Computed values

With TASK, we obtain for an O vacancy with added 2 H near the interface of HfO2/SiO2 on Si(001) (model 2) (0.0 Å into the Si from interface 1, the upper (001) face of Si against SiO2) (remark: one site in one model; one charge is only metastable; the same calculation in HSE06 missed its lab check) an Et − Ev (+2/0), Si of -0.58 eV and an Et − Ev (+1/0), Si of -1.42 eV.

Calculations on N on Si's site near the interface of pseudomorphic Si0.75Ge0.25 on Si(001) (7.2 Å into the Si from interface 1, at a site bonded to 4 Si) with hybrid DFT (HSE06) (remark: one site in one model; this method missed its lab check) yield an Et − Ev (0/-1), Si of 0.89 eV and an EC − Et (0/-1, Si) of 0.23 eV.

With DFT (r2SCAN), we obtain for substitutional B on the Si site with added H near the Si3N4/Si(001) interface (9.3 Å into the Si from interface 1) (remark: one site in one model; one charge is only metastable; the same calculation in HSE06 missed its lab check) an Et − Ev (0/-1), Si of 0.95 eV.

With TASK, we obtain for P on Si's site with added H near the interface of SiO2 on Si(001) (model 3) (7.7 Å into the Si from interface 1) (remark: one site in one model; one charge is only metastable; the passivant doesn't stay bonded at the defect; the same calculation in HSE06 missed its lab check) an Et − Ev (+1/0), Si of -0.02 eV.

Calculations on a Si vacancy near the Al2O3/Si(001) interface (4.6 Å into the Si from interface 2, the lower (001) face of Si against Al2O3, at a site bonded to 4 Si) with HISS (remark: one site in one model; one charge is only metastable; a nearby site is lower; a lower state of another sort isn't counted; not converged with the cell's size; the same calculation in HSE06 missed its lab check) yield an Et − Ev (-2/-3), Si of 1.85 eV.

Calculations on a Si vacancy near the interface of pseudomorphic Si0.5Ge0.5 on Si(001) (2.1 Å into the Si0.5Ge0.5 from interface 1, at a site bonded to 1 Ge + 3 Si) with hybrid DFT (HSE06) (remark: one site in one model; this method missed its lab check) yield an Et − Ev (-1/-2), Si of 1.17 eV and an EC − Et (-1/-2, Si) of -0.05 eV.

With DFT (r2SCAN), we obtain for V_N defect in the interface region of Si2N2O on Si(001) (0.4 Å into the amorphous Si2N2O from interface 1, at a site bonded to 3 Si) (remark: one site in one model; one charge is only metastable; the same calculation in HSE06 missed its lab check) an Et − Ev (+1/0), Si of 1.24 eV and an Et − Ev (+1/-1), Si of 0.99 eV.

Calculations on (Si2O)≡As in place of (Si2O)≡Si• near the HfO2/Si(001) interface (0.5 Å into the Si from interface 1, the upper (001) face of Si against HfO2) with DFT (r2SCAN) (remark: one site in one model; a metastable level in HSE06; the same calculation in HSE06 missed its lab check) yield an Et − Ev (0/-1), Si of 0.57 eV and an Et − Ev (-1/-2), Si of 0.65 eV.

Calculations on a Si dangling bond (backed by two N and one O) with As in place of the Si near the interface of Si4O5N2 on Si(001) (1.9 Å into the amorphous Si4O5N2 from interface 1) with HISS (remark: one site in one model; one charge is only metastable; the same calculation in HSE06 missed its lab check) yield an Et − Ev (0/-1), Si of 2.47 eV.

With HISS, we obtain for V_O near an interface of Hf0.5Zr0.5O2/SiO2/Si(001) (1.1 Å into the amorphous Hf0.5Zr0.5O2 from interface 2, the first interface of SiO2 with Hf0.5Zr0.5O2, at a site bonded to 1 Hf + 2 Zr) (remark: one site in one model; a metastable level in HSE06; the same calculation in HSE06 missed its lab check) an Et − Ev (+1/0), Si of 1.13 eV.

With TASK, we obtain for a Si vacancy near the interface of a ZrO2/SiO2 stack on Si(001) (1.7 Å into the Si from interface 1, the upper (001) face of Si against SiO2, at a site bonded to 4 Si) (remark: one site in one model; a nearby site is lower; a lower state of another sort isn't counted; the defect moves or rebonds away from this site; includes a wider rearrangement of the stack; the same calculation in HSE06 missed its lab check) an Et − Ev (+1/0), Si of 0.10 eV.